Relaxed structures from a DFT study of Si on Ga's site next to interstitial H in GaP (F-43m)

They can include metastable forms, forms that only their symmetry keeps from distorting, and reference structures, such as a clean host or a free molecule. Many lattices were held, and may come from another functional. Learned potentials proposed many of the starting structures, and made any amorphous part.

A supercell with the defect (107 Ga, 1 H, 108 P and 1 Si atoms, charge +1, net moment 1 μB), relaxed in HSE06:
217
Lattice="0 0 16.3558 0 16.3559 0 -16.3559 0 0" pbc="T T T"
Ga -2.706 2.725 0.029
Ga -5.442 5.444 0.001
Ga -2.728 8.18 -0.001
Ga -10.912 10.914 0.001
Ga -5.489 10.867 0.001
Ga -0.003 10.898 0.003
Ga -13.63 13.65 0.029
Ga -8.176 13.628 0
Ga -5.458 16.352 0.003
H -0.703 15.646 0.709
P -14.955 1.4 1.287
P -9.534 1.366 1.361
P -4.085 1.353 1.364
P -12.246 4.109 1.362
P -6.811 4.088 1.362
P -1.358 4.109 1.357
P -14.99 6.822 1.361
P -9.541 6.815 1.364
P -4.089 6.816 1.361
P -12.268 9.545 1.362
P -6.838 9.518 1.37
P -1.366 9.54 1.365
P -4.148 12.207 1.385
P -15.003 12.272 1.364
P -9.54 12.267 1.361
P -12.247 14.998 1.357
P -6.816 14.99 1.366
P -1.643 14.717 1.64
Ga -8.176 0 2.728
Ga -10.9 2.725 2.721
Ga -5.453 2.728 2.727
Ga -0.029 2.725 2.705
Ga -8.179 5.449 2.725
Ga -13.631 5.455 2.721
Ga -2.732 5.461 2.732
Ga -10.907 8.177 2.725
Ga -5.461 8.167 2.73
Ga 0 8.18 2.728
Ga -13.628 10.904 2.727
Ga -8.189 10.895 2.73
Ga -2.739 10.88 2.739
Ga -10.894 13.623 2.732
Ga -5.476 13.617 2.739
Ga -13.63 16.327 2.706
Ga -2.819 0.003 2.818
Ga -16.354 13.539 2.817
P -12.286 1.36 4.066
P -6.814 1.362 4.09
P -1.364 1.353 4.083
P -14.995 4.069 4.065
P -9.543 4.086 4.087
P -4.088 4.088 4.087
P -12.27 6.812 4.087
P -6.82 6.807 4.093
P -1.361 6.816 4.089
P -14.993 9.541 4.09
P -9.549 9.536 4.093
P -4.1 9.524 4.101
P -1.384 12.207 4.149
P -12.268 12.268 4.088
P -6.831 12.255 4.101
P -15.003 14.991 4.083
P -9.54 14.994 4.089
P -4.148 14.97 4.149
Ga -10.912 -0.001 5.441
Ga -13.633 2.722 5.446
Ga -8.178 2.726 5.449
Ga 0 5.443 5.441
Ga -10.903 5.452 5.448
Ga -13.629 8.177 5.449
Ga -5.489 -0.001 5.489
Ga -2.727 2.728 5.452
Ga -5.455 5.447 5.455
Ga -8.181 8.175 5.454
Ga -2.73 8.167 5.461
Ga -10.908 10.901 5.455
Ga -5.46 10.896 5.46
Ga 0.001 10.867 5.489
Ga -13.628 13.629 5.452
Ga -8.189 13.626 5.461
Ga -2.739 13.616 5.476
Ga -0.004 16.352 5.457
P -14.994 1.362 6.811
P -9.544 1.361 6.806
P -4.09 1.362 6.814
P -12.268 4.088 6.805
P -6.816 4.085 6.815
P -1.362 4.088 6.811
P -14.995 6.812 6.806
P -9.543 6.813 6.815
P -4.093 6.807 6.82
P -12.271 9.54 6.816
P -6.821 9.535 6.821
P -1.37 9.518 6.838
P -14.993 12.266 6.815
P -9.549 12.263 6.82
P -4.1 12.255 6.832
P -12.268 14.994 6.811
P -6.838 14.986 6.838
P -1.366 14.99 6.816
Ga -13.626 0.003 8.172
Ga -8.187 0.003 8.187
Ga -2.728 0 8.176
Ga -16.353 2.73 8.172
Ga -10.898 2.731 8.167
Ga -5.449 2.727 8.178
Ga -2.725 5.449 8.178
Ga -13.625 5.458 8.167
Ga -8.176 5.453 8.175
Ga -16.352 8.169 8.187
Ga -10.903 8.18 8.176
Ga -5.454 8.175 8.181
Ga -13.629 10.906 8.178
Ga -8.181 10.902 8.181
Ga -2.73 10.895 8.189
Ga -10.907 13.631 8.179
Ga -5.46 13.626 8.189
Ga 0 13.628 8.176
P -12.258 1.366 9.528
P -6.806 1.361 9.543
P -1.361 1.366 9.534
P -14.99 4.098 9.528
P -9.536 4.09 9.536
P -4.087 4.086 9.543
P -12.266 6.819 9.536
P -6.815 6.813 9.542
P -1.364 6.814 9.541
P -14.995 9.55 9.544
P -9.543 9.541 9.543
P -4.093 9.536 9.549
P -12.27 12.269 9.543
P -6.82 12.263 9.549
P -1.361 12.267 9.54
P -14.99 14.995 9.534
P -9.541 14.992 9.541
P -4.089 14.995 9.54
Ga -16.346 0.01 10.885
Ga -10.89 0.01 10.891
Ga -5.441 -0.001 10.912
Ga -13.61 2.746 10.876
Ga -8.167 2.731 10.898
Ga -2.721 2.725 10.9
Ga -16.345 5.465 10.891
Ga -10.895 5.461 10.895
Ga -5.448 5.453 10.903
Ga -13.625 8.189 10.898
Ga -8.175 8.18 10.903
Ga -2.725 8.177 10.907
Ga -10.903 10.908 10.903
Ga -5.455 10.901 10.908
Ga 0 10.915 10.912
Ga -13.631 13.635 10.9
Ga -8.179 13.631 10.907
Ga -2.732 13.624 10.895
P -14.975 1.381 12.234
P -1.363 4.109 12.247
P -12.246 14.994 12.246
P -1.357 14.999 12.247
P -9.528 1.367 12.258
P -4.066 1.36 12.286
P -12.257 4.099 12.257
P -6.805 4.088 12.268
P -14.99 6.828 12.258
P -9.536 6.819 12.266
P -4.087 6.813 12.269
P -6.816 9.54 12.271
P -1.362 9.545 12.268
P -12.268 9.551 12.268
P -14.995 12.29 12.286
P -9.543 12.269 12.27
P -4.088 12.268 12.268
P -6.811 14.994 12.268
Ga -8.173 0.003 13.626
Ga -13.567 0.051 13.567
Ga -10.876 2.746 13.61
Ga -5.447 2.723 13.633
Ga -16.306 2.787 13.569
Ga -13.61 5.48 13.61
Ga -8.167 5.458 13.625
Ga -2.721 5.456 13.631
Ga -16.353 8.184 13.626
Ga -10.898 8.189 13.625
Ga -5.449 8.178 13.629
Ga -13.633 10.909 13.633
Ga -8.178 10.907 13.629
Ga -2.726 10.905 13.628
Ga -10.9 13.635 13.631
Ga -5.452 13.629 13.628
Ga -0.029 13.651 13.631
Ga -2.706 16.327 13.631
P -12.233 1.381 14.975
P -6.811 1.362 14.994
P -1.287 1.398 14.958
P -14.975 4.122 14.975
P -9.528 4.098 14.989
P -4.066 4.07 14.995
P -12.258 6.828 14.989
P -6.806 6.812 14.994
P -1.361 6.822 14.99
P -14.994 9.545 14.994
P -9.544 9.55 14.994
P -4.09 9.542 14.994
P -12.286 12.29 14.995
P -6.814 12.266 14.994
P -1.364 12.273 15.003
P -9.534 14.995 14.99
P -4.084 14.992 15.003
P -14.954 15.069 14.955
Si -16.119 0.233 16.122
Ga -10.885 0.009 16.346
Ga -13.568 2.788 16.305
Ga -16.346 5.471 16.346
Ga -10.891 5.465 16.346
Ga -8.173 2.73 16.353
Ga -13.626 8.183 16.353
Ga -8.187 8.169 16.353
Ga -2.819 13.538 16.353
